Simulation summary

formula  space group  system  method  remark  energy of substitution [eV]
monoclinic In4GaP4Sb  Cm  substitutional Se on the P site (site 2 of 4), site fraction 1/12  DFT (PBEsol)  -  0.2
tetragonal titanium ruthenium silicide TiRu5Si4  P4/mmm  substitutional Zn on the Si site (site 2 of 2), site fraction 1/16  PET-MAD-S 1.6 (machine-learned potential)  -  0.5
LaNiAl  P21/c  Ga substituting for Al, 1 in 8  vdW-DF-C09  doubtful: it includes the strain energy of another functional's geometry  -0.2
hexagonal titanium iridium germanide TiIrGe  P6_3/mmc  substitutional Zr on the Ti site, site fraction 1/12  HSE06 hybrid DFT  doubtful: it includes the strain energy of another functional's geometry  -0.1
YTl2BiS4  P2/m  Zr substituting for Bi, 1 in 4  r2SCAN meta-GGA  -  -3.0
Ti5Se8  C2/m  Br substituting for Se (site 3 of 3), 1 in 16  r2SCAN meta-GGA  -  0.3
triclinic Cd7Se3Te4  P1  substitutional Br on the Te site (site 2 of 4), site fraction 1/8  optB88-vdW  doubtful: it includes the strain energy of another functional's geometry  -0.2
trigonal hafnium zirconium titanium nitride Hf3Zr2TiN6  P-3m1  substitutional S on the N site (site 2 of 3), site fraction 1/24  r2SCAN meta-GGA  doubtful  2.7
trigonal palladium phosphide Pd2P  P31m  substitutional Zn on the Pd site (11-fold site), site fraction 1/18  r2SCAN meta-GGA  doubtful: this method may have relaxed the cell to another structure than the given one  0.8
tetragonal Co-Ni-Cu-Al compound CoNi2Cu2Al5  P4mm  substitutional Zn on the Cu site (next to 8 Al, 5 Cu and 1 Ni), site fraction 1/8  DFT (PBEsol)  -  0.9
perovskite ZnGeO3  Pnma  substitutional Mo on the Ge site, site fraction 1/8  DFT (PBEsol)  -  0.3
WAl5  P6322  Au substituting for Al (site 1 of 3), 1 in 30  r2SCAN+SOC  -  1.0
Ga4Al2N5P  R3  As substituting for N (site 3 of 3), 1 in 10  r2SCAN meta-GGA  -  2.7
Ga3BAs4  P1  Si substituting for B, 1 in 4  HSE06 hybrid DFT  -  -0.1
trigonal ordered Ga0.125Al0.875Sb  P3m1  substitutional Ti on the Al site (site 3 of 7), site fraction 1/21  DFT (PBEsol)  -  1.2
orthorhombic Y-Au-Al compound YAuAl  Pnma  substitutional Pt on the Au site, site fraction 1/8  HSE06 hybrid DFT  -  -1.2